Within PBEsol on HSE06 geometries, B on C's site next to Cl on C's site in 4H-SiC (space group P63mc) (4H polytype, charge -1, spin 1/2, on the hexagonal site of C and the quasi-cubic site of C, about C1 symmetry, nucleus: Si with 4 C at 1.89 to 1.90 Å and 1 Si at 2.65 Å, 2.65 Å from the atom with the most spin) (remark: the isotropic part lacks core polarization) is found to have an isotropic HFCC of ²⁹Si of -24.9 MHz and an anisotropic HF interaction constant b for ²⁹Si (defined by A∥ = a + 2b) of -1.34 MHz.